Computed values

At the rev-vdW-DF2 level, MoH2Cp2 adsorbed on Mo(110) precovered with 4.6 NH per nm² (1.75 nm² cell) (remark: this method missed its lab check on clean surfaces; an adsorbate's ring lies on the surface, and has nearly left its metal; an adsorbed state may be short-lived; it may split as it lands) shows a ΔE_ads relative to the clean surface (positive = weaker adsorption) of 0.64 eV.
At the RPBE//rev-vdW-DF2 level, Ir(MeCp)(chd) adsorbed on Ir(211) precovered with 7.7 NH per nm² (1.82 nm² cell, chd: 1,3-cyclohexadiene) (remark: the same calculation in rev-vdW-DF2 missed its lab check on clean surfaces; an adsorbate's ring lies on the surface, and has nearly left its metal; an adsorbed state may be short-lived; it binds differently on the clean surface) shows a ΔE_ads relative to the clean surface (positive = weaker adsorption) of 3.27 eV.
At the rev-vdW-DF2 level, HCOO on Cp-precovered Rh(211) (1.7 Cp/nm²) (1.78 nm² cell) (remark: this method missed its lab check on clean surfaces; the search may have missed a lower arrangement of the layer; the clean surface's cell may differ in width) shows a ΔE_ads relative to the clean surface (positive = weaker adsorption) of -0.06 eV.
At the RPBE//rev-vdW-DF2 level, HCOOH* on cod-precovered Ru(0001) (1.3 cod/nm²) (1.59 nm² cell, cod: 1,5-cyclooctadiene) (remark: the same calculation in rev-vdW-DF2 missed its lab check on clean surfaces; the clean surface's cell may differ in width) shows a ΔE_ads relative to the clean surface (positive = weaker adsorption) of 0.17 eV.